Computed values

- hydroxylated monoclinic HfO2(-111), with 2.3 terminal OH and 2.3 bridging OH per nm², Cl atom (in Cl2P; bonded to P) of reacted PCl3 (split into Cl2P (on Hf and O) and Cl (on Hf)), coverage 0.76 per nm²: PBEsol ΔSCF on r2SCAN+rVV10 geometries (remark: not checked against measurements; other products may be lower) E_B(Cl 2p3/2) − E_B(Cl 2p3/2, Cl bonded to P in PCl3 gas) -2.07 eV
- amorphous In-Ga-Zn-O (In:Ga:Zn = 3:1:1), O atom (bonded to 4 In; 2.93 Å from the defect) at an O vacancy with one H 2.1 Å away (charge -1; as H on metal; the missing O was bonded to 1 In and 3 Zn; the metals nearest to the vacant site are Zn at 1.6 Å, Zn at 1.9 Å, In at 2.0 Å, Zn at 2.7 Å and Zn at 3.3 Å): LAK on r2SCAN geometries (remark: such values missed their lab check; a learned potential made the glass; it may ionize in a larger cell; metals trap two of the electrons, and in HSE06 such forms are almost never as stable as charge +1) C_Q (e²qQ/h) of ¹⁷O 1.80 MHz
- hydroxylated β-Ga2O3(010) with a terminal-OH coverage of 5.8 per nm² and a bridging-OH coverage of 5.8 per nm², reaction O-SnMe3* + H2O → O-SnMe2(OH)* + CH4 (co-reactant's ligand exchange; following O-H* + SnMe4 → O-SnMe3* + CH4; the grafted Sn is bonded to one O of the surface), surface cell area 1.37 nm²: HSE06-D3(BJ)//r2SCAN+rVV10 (remark: r2SCAN+rVV10 missed its lab check on barriers) surface reaction barrier from the adsorbed reactant, E_act 1.48 eV, energy of the transition state above the separated reactants 0.63 eV, ΔE‡_rev (adsorbed products) 1.67 eV
- CeO2 (space group Fm-3m), fluorite-type structure, in shear on (001) along [100], other stresses relaxed: DFT-r2SCAN (remark: past the first instability in r2SCAN) energy increase ΔE relative to the unsheared crystal at 49% shear strain 460.3 meV/atom
- amorphous In-Zn mixed oxide with a molar In-to-Zn ratio of 2:1, Zn atom (bonded to 4 O; 3.65 Å from the defect) at an O vacancy holding one H (charge +1; as H on metal; the missing O was bonded to 3 In; nearest metals In at 1.7 Å, In at 2.0 Å, In at 3.3 Å, Zn at 3.5 Å and In at 3.6 Å): DFT-r2SCAN (remark: such values missed their lab check; a learned potential made the glass; includes a lasting rearrangement of the glass) ⁶⁷Zn C_Q 21.4 MHz, quadrupolar asymmetry 0.62
- Zr (space group P63/mmc), La diffusion via vacancies, substitutional on the Zr site, paired with V_Zr: RPBE on r2SCAN geometries (remark: the same calculation in r2SCAN missed its lab check on differences between solutes) Q with thermal equilibrium vacancies 2.46 eV, activation energy of diffusion at a fixed vacancy concentration 0.41 eV
- initially bare Si(100), with buckled dimers (p(2×2)), after adsorbing 13.5 F per nm², reaction F(g) → F(surface), 1.18 nm² cell: HSE06//r2SCAN+rVV10 (remark: r2SCAN+rVV10 missed its lab check on metals; a rebuilt layer, which a real surface needn't reach) integral reaction energy at this coverage, averaged from zero coverage -5.19 eV
- (2×1)-O on Mo(110), 0.5 ML, threefold hollow adsorption, band of the in-plane vibration of H bonded to three Mo (the lower in wavenumber of 2 such; 2 modes per cell) at the reacting site after the step H2 → H* + H* (H2 dissociates at a bond to H), 1.1 nm² supercell: r2SCAN+rVV10 (remark: such values missed their lab check in r2SCAN+rVV10; the product may have lower forms) harmonic freq. (intensity-weighted avg.) 687 1/cm, harmonic vibrational frequency upon H-to-D isotopic substitution 486 1/cm
- 4H-SiC, substitutional Cu impurity at the Si site, Wyckoff 2b site, 4-fold coordinated by C, mean neighbour distance 1.89 Å: DFT-HSE06 (remark: this method missed its lab check on levels) PL FWHM (300 K, hole capture, initial charge -2) 0.37 eV
- Pt (space group Fm-3m), diffusion of interstitial S, S2 atmosphere at 1 bar, treated as a dilute solid solution with no compound precipitation: r2SCAN+rVV10 + harmonic transition-state theory on rescaled r2SCAN geometries and vibrations (remark: not checked against measurements; run without spin, though r2SCAN would give the crystal moments; the small cell strains the interstitial, raising its energy; the small cell strains the saddle, raising its energy) log₁₀[Φ/(atoms m⁻¹ s⁻¹)] at 100 °C -20.5, log₁₀[Φ/(atoms m⁻¹ s⁻¹)] at 400 °C -3.6, log₁₀[Φ/(atoms m⁻¹ s⁻¹)] at 800 °C 4.3
- perovskite BaTiO3 with 2 La for Ba and 2 Ga for Ti in 8 formula units, one quasi-random cell, stress-free, space group Cm, pseudocubic axes a ≤ b ≤ c: PBEsol on r2SCAN+rVV10 geometries (remark: not checked against measurements) average lanthanum Born charge along a 4.38 e, average Born dynamical charge of La along b 4.19 e, mean La Born charge Z* parallel to the c axis 4.19 e, average barium Born charge along a 2.80 e, average Born dynamical charge of Ba along b 2.86 e, mean Ba Born charge Z* parallel to the c axis 2.86 e
- F-modified MgO(100) (O → 2 F, 8.5 per nm²), initially bare, recoil ejection of MgF4 from the surface, kick along the outward normal to the group MgF4 as a whole with ligands that it shared with its neighbours, which has 1 Mg-O and 6 F-Mg bonds to the surface and whose Mg is outermost, 1.41 nm² cell at 0 K: DFT-r2SCAN mean Bader charge ⟨q_O⟩ of its bonding partners before the recoil -1.65 e